Task: estimate the DFT-r2SCAN result for CaYZn10 in Pmmm.
Answer: atomic volume 17 Å3/atom